Computed values

The reaction Ru(chd)(CO)3 → C9H7O3Ru* + H* (by C-H scission; Ru(chd)(CO)3 = tricarbonyl(1,3-cyclohexadiene)ruthenium) on native-oxide model for ruthenium consisting of a disordered RuO₂ layer on Ru(0001) with 3.8 OH per square nanometre (1.57 nm² supercell) was studied in r²SCAN+rVV10 (remark: this method missed its lab check on barriers; a lower, reacted state exists; one patch of a glass that a learned potential made), where its activation barrier relative to the adsorbed state equals 1.12 eV.
The reaction [C2H5O]* + Hf(NEtMe)4 → NEtMe* + [C2H5O]Hf(NEtMe)3 (Hf(NEtMe)4 = tetrakis(ethylmethylamido)hafnium) at a full inhibitor layer of ethanol (bound by EtOH + OH* → C2H5O* + H2O; 5.9 per nm²), less one molecule per cell, on amorphous HfO₂ with 6.7×10¹⁴ OH/cm² (1.19 nm² surface unit cell, gas-phase pressure of 10 Pa) was studied in transition-state theory on HSE06-D3(BJ)//r²SCAN+rVV10 (remark: not checked against measurements; from a constrained structure, not a true saddle; one patch of a glass that a learned potential made; with estimated vibrations), where its decadic logarithm of the reverse reaction rate constant, k in s⁻¹, at 250 °C equals -3.7 and its log10 of the reaction probability at 250 °C equals -20.3.
The reaction O-H* + Ta(NtBu)(NMe2)3 → O-Ta(NHtBu)(NMe2)3* (Ta(NtBu)(NMe2)3 = (tert-butylimido)tris(dimethylamido)tantalum) at a full inhibitor layer of (dimethylamino)trimethylsilane (bound by SiMe3(NMe2) + H* → SiC3H9* + C2H7N; 2.8 per nm²) on amorphous SiO₂ with 4.1×10¹⁴ OH/cm² (1.45 nm² supercell) was studied in rev-vdW-DF2//r²SCAN+rVV10 (remark: not checked against measurements; one patch of a glass that a learned potential made; the slab has a lower form), where its apparent barrier (transition state vs. separated reactants) equals 1.98 eV, its activation barrier relative to the adsorbed state equals 2.57 eV and its reaction energy with the products still adsorbed, referenced to the separated reactants equals 1.49 eV.
The reaction [C8H17O3P]H* + Ru(EtCp)2 → [C8H17O3P]Ru(EtCp)* + EtCpH (Ru(EtCp)2 = bis(ethylcyclopentadienyl)ruthenium) at a full inhibitor layer of octylphosphonic acid (bound by OctPO3H2 + NH2* → PC8H18O3* + NH3; 4.3 per nm²), less one molecule per cell, on amorphous Si3N4 with 4.3 NH2 and 4.3 NH per nm² (1.16 nm² cell, gas at 10 Pa) was studied in transition-state theory on ωB97M-V//r²SCAN+rVV10 (remark: not checked against measurements; from a constrained structure, not a true saddle; its edge-sharing tetrahedra may be unusually reactive; one patch of a glass that a learned potential made; the product can fall back, so it assumes a further step that takes 1 s; the reference layer relaxed to a lower form; the separated products may be too high; the slab has a lower form; with estimated vibrations), where its log10 of the net rate per site in s⁻¹ at 150 °C, for this reaction in the absence of competing ones equals -24.8, its log10 of the net rate per site in s⁻¹ at 250 °C, for this reaction in the absence of competing ones equals -22.6 and its log10 of the net rate per site in s⁻¹ at 350 °C, for this reaction in the absence of competing ones equals -18.7.
Within transition-state theory on r²SCAN+rVV10, the reaction Mo(cht)(CO)3 → C10H7MoO3* + H* (by C-H scission; Mo(cht)(CO)3 = tricarbonyl(cycloheptatriene)molybdenum) at a full inhibitor layer of ethanol (bound by EtOH → C2H5O* + ½ H2; 6.7 per nm²), less one molecule per cell, on bare W(110) (1.48 nm² cell, gas at 10 Pa) (remark: not checked against measurements; an unconfirmed saddle; the inhibitors move aside, over an unknown barrier; the reference layer relaxed to a lower form; with estimated vibrations) is found to have a log10 of the forward prefactor in s⁻¹ at 250 °C, with the adsorbed state as the initial state of 9.4.
The reaction O-H* + MoCl5 → O-MoCl4* + HCl at a full inhibitor layer of aniline (bound by aniline + OH* → C6H6N* + H2O; 3.3 per nm²) on hydroxylated hexagonal La2O3(0001), with 10.0 OH per nm² (1.20 nm² cell) was studied in rev-vdW-DF2//r²SCAN+rVV10 (remark: not checked against measurements; a surface atom is drawn up, over an unknown barrier; other bonds change too; the reference layer relaxed to a lower form; the slab has a lower form; the surface has many forms, and lower ones may exist), where its reaction energy including product desorption, relative to the separated reactants equals -0.23 eV.
MoF6 adsorbed on amorphous InGaZnO₄ with 6.9×10¹⁴ OH/cm² (1.16 nm² surface unit cell, gas-phase pressure of 10 Pa) was studied in transition-state theory on rev-vdW-DF2//r²SCAN+rVV10 (remark: not checked against measurements; a lower, reacted state exists; includes a rearrangement of the surface; one patch of a glass that a learned potential made; the slab has a lower form), where its log10 θeq of the intact molecule at 250 °C, neglecting reactions equals 0.0.
Within rev-vdW-DF2//r²SCAN+rVV10, the reaction ZnEt2 → ZnEt* + Et* (ZnEt2 = diethylzinc) at a full inhibitor layer of butanethiol (bound by BuSH → C4H9S* + ½ H2; 5.9 per nm²) on Mo (110), bare (1.54 nm² supercell) (remark: not checked against measurements; from a constrained structure, not a true saddle; the inhibitors move aside, over an unknown barrier; the top may be a constrained point on the way into the layer) is found to have an apparent barrier (transition state vs. separated reactants) of 1.63 eV and a shift of the transition-state energy by the inhibitor, inhibited less uninhibited surface, each at its best site of 3.29 eV.
Tricarbonyl(2,3-dimethylbutadiene)ruthenium adsorbed on dimerized Si(100)-(2×1) slab bearing one OH per dimer along one side of the row and one H per dimer along the other (1.18 nm² supercell) was studied in transition-state theory on optB88-vdW//r²SCAN+rVV10 (remark: not checked against measurements), where its kB T² d ln k_des/dT for molecular desorption at 250 °C equals 0.74 eV, its base-10 logarithm of the rate constant for desorption of the intact molecule in s⁻¹ at 150 °C equals 9.3, its base-10 logarithm of the rate constant for desorption of the intact molecule in s⁻¹ at 250 °C equals 11.0, its base-10 logarithm of the rate constant for desorption of the intact molecule in s⁻¹ at 350 °C equals 12.2 and its base-10 logarithm of the rate constant for desorption of the intact molecule in s⁻¹ at 450 °C equals 12.9.
The reaction RuO4 → RuO3* + O* at a full inhibitor layer of butanoic acid (bound by nPrCOOH → C4H7O2* + ½ H2; 6.3 per nm²) on bare Ru(0001) (1.57 nm² cell) was studied in r²SCAN+rVV10 (remark: not checked against measurements; the inhibitors move aside, over an unknown barrier), where its reaction energy with the products still adsorbed, referenced to the separated reactants equals -3.33 eV.
Within r²SCAN+rVV10, the reaction Ru(EtCp)2 → C14H17Ru* + H* (by C-H scission, on the surface's metal atoms; Ru(EtCp)2 = bis(ethylcyclopentadienyl)ruthenium) at a full inhibitor layer of butylsilane (bound by SiH3(nBu) → SiC4H11* + ½ H2; 5.6 per nm²) on bare TiN(100) (1.78 nm² cell) (remark: not checked against measurements; a structure isn't fully relaxed; from a constrained structure, not a true saddle; the inhibitors move aside, over an unknown barrier) is found to have an apparent barrier (transition state vs. separated reactants) of 6.21 eV, an activation barrier relative to the adsorbed state of 6.70 eV and a shift of the transition-state energy by the inhibitor, inhibited less uninhibited surface, each at its best site of 5.88 eV.
Within transition-state theory on r²SCAN+rVV10, the reaction [C2H5O]* + Hf(NMe2)4 → NMe2* + [C2H5O]Hf(NMe2)3 (Hf(NMe2)4 = tetrakis(dimethylamido)hafnium) at a full inhibitor layer of ethanol (bound by EtOH → C2H5O* + H*; 5.1 per nm²), less one molecule per cell, on bare TiSi₂(001) in the C54 phase (1.57 nm² surface unit cell, gas-phase pressure of 10 Pa) (remark: not checked against measurements; a lower path may exist; from a constrained structure, not a true saddle; the slab has a lower form; with estimated vibrations) is found to have a log10 of the forward prefactor in s⁻¹ at 250 °C, with the adsorbed state as the initial state of 8.1 and a log10 of the rate constant from the adsorbed state in s⁻¹ at 250 °C of -8.5.
The reaction O-H* + MoCl5 → O-MoCl4* + HCl at a full inhibitor layer of (dimethylamino)trimethylsilane (bound by SiMe3(NMe2) + H* → SiC3H9* + C2H7N; 2.3 per nm²), less one molecule per cell, on hydroxylated rutile SnO2(110), with 4.7 terminal OH and 4.7 bridging OH per nm² (1.29 nm² cell) was studied in r²SCAN+rVV10 (remark: not checked against measurements; sensitive to the slab's thickness), where its apparent barrier (transition state vs. separated reactants) equals -0.58 eV, its activation barrier relative to the adsorbed state equals 0.85 eV, its shift of the transition-state energy by the inhibitor, inhibited less uninhibited surface, each at its best site equals 0.61 eV, its reaction energy with the products still adsorbed, referenced to the separated reactants equals -1.39 eV and its reaction energy including product desorption, relative to the separated reactants equals -1.15 eV.
Within transition-state theory on r²SCAN+rVV10, H2 adsorbed on Cu2O(100) with 5.6 bridging OH per nm² (a model of copper's native oxide), carrying the product of O-H* + Mo(NtBu)2(NMe2)2 → O-Mo(NtBu)2(NMe2)* + HNMe2 (1.43 nm² supercell) (remark: not checked against measurements) is found to have a base-10 logarithm of the rate constant for desorption of the intact molecule in s⁻¹ at 350 °C of 13.1 and a base-10 logarithm of the rate constant for desorption of the intact molecule in s⁻¹ at 450 °C of 13.1.
The reaction SiMe2Cl2 → SiMe2Cl* + Cl* (with one of the surface's OH pulled off it and onto the Si in the product's settled form, so that the unit has no bond to the surface; SiMe2Cl2 = dichlorodimethylsilane) on amorphous Al2O3 with 7.2 OH per nm² (1.11 nm² cell) was studied in rev-vdW-DF2//r²SCAN+rVV10 (remark: not checked against measurements; a product has no bond to the surface, and might desorb; one patch of a glass that a learned potential made; the slab has a lower form), where its energy change from isolated reactants to adsorbed products, surface annealed equals -1.21 eV.
Within transition-state theory on HSE06-D3(BJ)//r²SCAN+rVV10, the reaction Mo(NtBu)2(NMe2)* + H2 → MoH(NtBu)(NHtBu)(NMe2)* on OH-terminated a-Ta₂O₅ (4.7 groups/nm²) following O–H* + Mo[NC(CH3)3]2[N(CH3)2]2(g) → O–Mo[NC(CH3)3]2[N(CH3)2]* + HN(CH3)2(g) (1.27 nm² surface unit cell, gas-phase pressure of 10 Pa) (remark: not checked against measurements; one patch of a glass that a learned potential made; the product can fall back, so it assumes a further step that takes 1 s; the reference surface relaxed to a lower form; the slab has a lower form; with estimated vibrations) is found to have a log10 of the net rate per site in s⁻¹ at 150 °C, for this reaction in the absence of competing ones of -14.9, a log10 of the net rate per site in s⁻¹ at 250 °C, for this reaction in the absence of competing ones of -11.6, a log10 of the net rate per site in s⁻¹ at 350 °C, for this reaction in the absence of competing ones of -10.9 and a log10 of the net rate per site in s⁻¹ at 450 °C, for this reaction in the absence of competing ones of -11.0.
Within HSE06-D3(BJ)//r²SCAN+rVV10, the reaction Ru(EtCp)* + H2 → RuH(EtCp)* + H* (with that H on an atom that held the fragment) on amorphous MoO3 with 4.1 OH per nm² (a model of molybdenum's native oxide), carrying the product of O-H* + Ru(EtCp)(NC4H4) → O-Ru(EtCp)* + pyrrole (1.46 nm² cell) (remark: not checked against measurements; one patch of a glass that a learned potential made; the precursor's own reaction is doubtful) is found to have a reaction energy with the products still adsorbed, referenced to the separated reactants of -0.73 eV.
Within transition-state theory on optB88-vdW//r²SCAN+rVV10, the reaction Hf(NMe2)4 → Hf(NMe2)3* + NMe2* (Hf(NMe2)4 = tetrakis(dimethylamido)hafnium) at a full inhibitor layer of aniline (bound by aniline + OH* → C6H6N* + H2O; 4.9 per nm²) on hydroxylated wurtzite ZnO(0001), with 5.6 bridging OH per nm² (1.44 nm² cell, gas at 10 Pa) (remark: not checked against measurements; from a constrained structure, not a true saddle; the final products' energy is unknown; the polar slab has an unscreened field; with estimated vibrations) is found to have a log10 of the net rate per site in s⁻¹ at 150 °C, for this reaction in the absence of competing ones of -96.5, a log10 of the net rate per site in s⁻¹ at 250 °C, for this reaction in the absence of competing ones of -79.5 and a log10 of the net rate per site in s⁻¹ at 350 °C, for this reaction in the absence of competing ones of -68.0.
Within r²SCAN+rVV10, the reaction O-H* + HfCl4 → O-HfCl3* + HCl at a full inhibitor layer of trimethoxy(propyl)silane (bound by Si(nPr)(OMe)3 + H* → SiC5H13O2* + CH4O; 2.0 per nm²), less one molecule per cell, on amorphous WO3 with 4.1 OH per nm² (a model of tungsten's native oxide) (1.46 nm² cell) (remark: not checked against measurements; an unconfirmed saddle; one patch of a glass that a learned potential made) is found to have an apparent barrier (transition state vs. separated reactants) of -0.25 eV, an activation barrier relative to the adsorbed state of 1.34 eV and a shift of the transition-state energy by the inhibitor, inhibited less uninhibited surface, each at its best site of 0.57 eV.
The reaction Ru(cymene)(chd) → Ru(cymene)* + chd (Ru(cymene)(chd) = (1,3-cyclohexadiene)(p-cymene)ruthenium) on m-ZrO₂(1̄11) hydroxylated with 4.5 bridging OH nm⁻² (1.33 nm² supercell) was studied in rev-vdW-DF2//r²SCAN+rVV10 (remark: not checked against measurements; other bonds change too), where its reaction energy with the products still adsorbed, referenced to the separated reactants equals 0.52 eV, its reaction energy including product desorption, relative to the separated reactants equals 1.07 eV and its E_des of the gaseous product equals 0.56 eV.
Within transition-state theory on r²SCAN+rVV10, MoCl5 adsorbed on a full inhibitor layer of (dimethylamino)trimethylsilane (bound by SiMe3(NMe2) + H* → SiC3H9* + C2H7N; 3.3 per nm²) on Si₀.₅Ge₀.₅(100) surface with each dimer's Si bearing OH and its Ge bearing H, on alternate sides of the dimer row (1.22 nm² surface unit cell, gas-phase pressure of 10 Pa) (remark: not checked against measurements; one random arrangement of the alloy; with estimated vibrations) is found to have a log10 θeq of the intact molecule at 400 °C, neglecting reactions of -8.0.
The reaction O-H* + Ru(dmpd)2 → O-Ru(dmpd)* + Hdmpd (Ru(dmpd)2 = bis(2,4-dimethylpentadienyl)ruthenium) on amorphous TiO₂ with 4.1×10¹⁴ OH/cm² (1.46 nm² surface unit cell, gas-phase pressure of 10 Pa) was studied in transition-state theory on HSE06-D3(BJ)//r²SCAN+rVV10 (remark: r2SCAN+rVV10 missed its lab check on sticking probabilities; an upper limit; one patch of a glass that a learned potential made), where its log10 of the net rate per site in s⁻¹ at 150 °C, for this reaction in the absence of competing ones equals 0.3, its log10 of the net rate per site in s⁻¹ at 250 °C, for this reaction in the absence of competing ones equals 3.4 and its log10 of the net rate per site in s⁻¹ at 350 °C, for this reaction in the absence of competing ones equals 3.1.
Within transition-state theory on r²SCAN+rVV10, MoCl5 adsorbed on a full inhibitor layer of butanethiol (bound by BuSH → C4H9S* + ½ H2; 5.4 per nm²), less one molecule per cell, on Pt (111), bare (1.67 nm² supercell) (remark: not checked against measurements; the inhibitors move aside, over an unknown barrier; with estimated vibrations) is found to have a kB T² d ln k_des/dT for molecular desorption at 400 °C of 1.65 eV, a log10 A (s⁻¹), molecular desorption, 400 °C of 18.2, a base-10 logarithm of the rate constant for desorption of the intact molecule in s⁻¹ at 250 °C of 2.3, a base-10 logarithm of the rate constant for desorption of the intact molecule in s⁻¹ at 400 °C of 5.8 and a base-10 logarithm of the rate constant for desorption of the intact molecule in s⁻¹ at 550 °C of 8.1.
MoO2Cl2 adsorbed on a full inhibitor layer of butanethiol (bound by BuSH → C4H9S* + ½ H2; 5.7 per nm²), less one molecule per cell, on bare Ir(111) (1.59 nm² cell) was studied in transition-state theory on rev-vdW-DF2//r²SCAN+rVV10 (remark: not checked against measurements; the adsorbed precursor is ionized, so this holds only at about one per cell; with estimated vibrations), where its kB T² d ln k_des/dT for molecular desorption at 400 °C equals 0.67 eV, its base-10 logarithm of the rate constant for desorption of the intact molecule in s⁻¹ at 250 °C equals 10.0, its base-10 logarithm of the rate constant for desorption of the intact molecule in s⁻¹ at 400 °C equals 11.4 and its base-10 logarithm of the rate constant for desorption of the intact molecule in s⁻¹ at 550 °C equals 12.3.